With r²SCAN, we obtain for PdCd2O4 (#91) a D_calc of 7.09 g/cm^3, an energy above the lowest-energy combination of other phases of 32 meV atom⁻¹ and a cohesive energy of 3.47 eV/atom.

Calculations on Li2H4TeO6 (C2/m) with r2SCAN+rVV10 yield a D_calc of 3.57 g/cm^3, an energy above the lowest-energy combination of other phases of 76 meV atom⁻¹ and a cohesive energy of 3.83 eV/atom.

Calculations on Ni5Pt3 (R-3m) with r²SCAN yield a D_calc of 14.45 g/cm^3, an energy above the lowest-energy combination of other phases of 40 meV atom⁻¹, a cohesive energy of 5.11 eV/atom and a total DOS at the Fermi energy of 0.96 per eV per atom.

Calculations on B3C3N2 (#187) with r²SCAN yield a D_calc of 2.05 g/cm^3, an energy above the lowest-energy combination of other phases of 122 meV atom⁻¹ and a cohesive energy of 6.96 eV/atom.

Calculations on LuAg4Sc3S8 (R3m) with r²SCAN yield a D_calc of 4.86 g/cm^3, an energy above the lowest-energy combination of other phases of 8 meV atom⁻¹ and a cohesive energy of 4.65 eV/atom.

With r2SCAN+rVV10, we obtain for ordered In0.375Ga0.375Al0.25As (#217) a D_calc of 5.11 g/cm^3, an energy above the lowest-energy combination of other phases of 15 meV atom⁻¹ and a cohesive energy of 3.50 eV/atom.

Calculations on HfAg2S3 (#157) with r2SCAN+rVV10 yield a D_calc of 6.45 g/cm^3, an energy above the lowest-energy combination of other phases of 20 meV atom⁻¹ and a cohesive energy of 4.65 eV/atom.

With r2SCAN+rVV10, we obtain for GaZn2Li4SbS8 (#5) a D_calc of 3.08 g/cm^3, an energy above the lowest-energy combination of other phases of 34 meV atom⁻¹ and a cohesive energy of 3.51 eV/atom.